CH4 adsorbed at a fluorinated α-Al2O3(1-102) surface carrying 8.2 singly coordinated and 8.2 bridging F atoms per nm², non-dissociative adsorption, θ = 0.82 nm⁻²
functional: rev-vdW-DF2//r2SCAN+rVV10
remark: not checked against measurements; the surface is metastable, as it has a lower form
adsorption energy (negative if bound): -0.11 eV